Simulation summary

DFT (r2SCAN) gives a (001)-oriented surface of yttrium hypocarbide in Fd-3m, No. 227 (10.2 Å slab) a mean distance to the closest neighbouring atom of 2.424 Å, a slab thickness between the outermost nuclei of 7.819 Å and a minimum atomic pair distance r_min of 2.377 Å.
BEEF-vdW predicts that arsenic substituting for selenium (AsSe) (3-fold site) in ScCuSe2 (scandium copper selenide) in P3m1, No. 156 (1 of 18 replaced) has a calculated widest gap in the density of states around EF of 0.628 eV and a calculated energy separation between the highest filled and lowest empty states of 0.000 eV.
hybrid DFT (HSE06) predicts that manganese substituting for cobalt (MnCo) in Co2HfSi2 (cobalt hafnium silicide) in I4/mmm, No. 139 (1 of 10 replaced) has a substitutional energy of 1.85 eV.
r2SCAN+SOC predicts that the (10-11) surface of CsNa2Bi in P-3m1 (8.9 Å film) has a calculated direct band gap of 0.233 eV.
DFT (r2SCAN) gives a (11-20)-oriented surface of intermetallic AuCu5Sn6 in P-31m, No. 162 (3.6 Å slab) (remark: doubtful) a mean density of states in a window of roughly ±0.2 eV centred on EF of 0.450 states/eV per atom.
hybrid DFT (HSE06) predicts that a neutral gadolinium monovacancy (VGd) (site 2 of 2) in Gd3AlO6 (gadolinium aluminum oxide) in Cmc2_1, No. 36 (supercell of 40 atoms) (remark: doubtful) has a calculated widest gap in the density of states around EF of 4.480 eV, a calculated energy separation between the highest filled and lowest empty states of 0.000 eV, a net spin magnetisation per cell of 74 μ_B and a largest on-site spin moment of 6.850 μ_B.
When AlF3 (R-3c) is measured, the band gap is 11.0 eV (approximate value). HISS gives ReO3-type aluminum trifluoride a calculated widest gap in the density of states around EF of 11.44 eV and a calculated energy separation between the highest filled and lowest empty states of 11.44 eV.
DFT (PBEsol) predicts that Bi substituting for Zn (site 1 of 2) in MgCdZn2Se4 in P3m1 (1 in 8) (remark: doubtful: the moment doesn't fit the electron count, so bands are partly filled on this k-mesh) has a net spin magnetisation per cell of 0.667 μ_B and a largest on-site spin moment of 0.183 μ_B.